First-principles data

Within r2SCAN, the V(N)⁰ defect (site 1 of 5) in Hf₈CN₇ (space group P2/m) (32-atom simulation cell, with respect to the elemental phases) (remark: doubtful) is found to have a formation energy of 3.47 eV.
Within r2SCAN, a neutral Mn-on-Rh antisite in Mn2IrRhCo2Al2 (space group P-4m2) (32-atom cell, from the pure elements) (remark: doubtful) is found to have a formation energy of 1.55 eV.
The W(Nb)⁰ defect in Nb₃W (space group R-3m) (32-site supercell, μ_Nb at the Nb-rich limit) was studied in PBEsol, where its formation energy equals -0.03 eV.
Within PBEsol, the Pd(In)⁰ defect in PdAu₂In (space group I-4m2) (32-atom simulation cell, with respect to the elemental phases) is found to have a formation energy of 0.38 eV.